Simulation summary

gas-phase electron-impact dissociative ionization TeO2F + e⁻ → F⁺ + TeO2 + 2e⁻
functional: CCSD(T)//ωB97X-D3(BJ)
remark: not checked against measurements
reaction threshold energy from thermochemistry at 0 K: 19.66 eV

clean Ir(111), C atom (in C14H17Ru; bonded to 3 C and Ru; one of 2 alike) of the adsorbed product of the step Ru(EtCp)2 → C14H17Ru* + H* (Ru(EtCp)2 dissociates at a C-H bond of an ethyl's CH3), surface coverage 0.98 nm⁻²
functional: PBEsol ΔSCF on r2SCAN+rVV10 geometries
remark: its lab check passed, but had no case like this; the product may have lower forms
C 1s BE (vs. EF, one-point calibration to experiment): 284.60 eV

a free-standing (010) film of 6 cation layers cut from antipolar orthorhombic (Pbca) HfO2, indexed on a 10.0 × 5.2 × 5.0 Å cell, at +3% biaxial strain, bare
functional: r2SCAN+rVV10
remark: not checked against measurements
cation interlayer distance d_1,2, counted from the surface and averaged over the two sides of the slab: 2.522 Å
cation interlayer distance d_2,3, counted from the surface and averaged over the two sides of the slab: 2.644 Å
cation interlayer distance d_3,4, counted from the surface and averaged over the two sides of the slab: 2.546 Å

otherwise H-covered Si(110), reaction Al(CH3)3(g) → Al(CH3)2* + CH3* (dissociative adsorption) at two bonded surface atoms (bare Si and bare Si), 1.25 nm² cell
functional: r2SCAN+rVV10
remark: the saddle may be that of another motion
zero-point vibrational energy (ZPVE) correction to the barrier height, measured from the adsorbed state: -0.01 eV
zero-point vibrational energy (ZPVE) correction to the TS energy, relative to the separated reactants: -0.02 eV

O vacancy near the interface of a SiO2 layer on top of Si3N4, 0.2 Å deep in a-SiO2 from interface 2, bonded to 2 Si, for EF at the valence band edge of a-Si3N4 and O2 molecules as the reservoir
functional: DFT-HSE06
remark: one site in one model; not checked against measurements
formation energy for a defect charge of 0: 4.41 eV

argutite (GeO2), Sb-for-Ge substitution, defect charge +1, concentration 1e20 cm⁻³, carrier-phonon scattering not included
functional: r2SCAN + T-matrix and Boltzmann transport
remark: this method missed its lab check on dopants that give free carriers; the defect's scattering is probably a little low
mean phonon relaxation rate due to defect scattering at 1.5 THz: 0.14 ns⁻¹
mean phonon relaxation rate due to defect scattering at 2 THz: 0.44 ns⁻¹
mean phonon relaxation rate due to defect scattering at 3 THz: 2.7 ns⁻¹
mean phonon relaxation rate due to defect scattering at 4 THz: 27 ns⁻¹
mean phonon relaxation rate due to defect scattering at 6 THz: 29 ns⁻¹
mean phonon relaxation rate due to defect scattering at 8 THz: 24 ns⁻¹

bare Cu(110), reaction BuSH → SBu* + H* (by S-H scission; BuSH = butanethiol), 1.08 nm² cell
functional: optB88-vdW//r2SCAN+rVV10
remark: r2SCAN+rVV10 missed its lab check on barriers
activation energy from the adsorbed state: 0.33 eV
ETS relative to the separated reactants: -0.77 eV

the gas-phase reaction RuH2(PF3)4 + NH3 → RuH(NH2)(PF3)4 + H2
functional: PBE0-D3(BJ)
remark: not checked against measurements; a species has a lower, rearranged form
molar enthalpy of reaction, Δ_rH_m, at 298 K: 192.3 kJ/mol
reaction entropy ΔSr (298 K, 1 bar): -32 J/(mol K)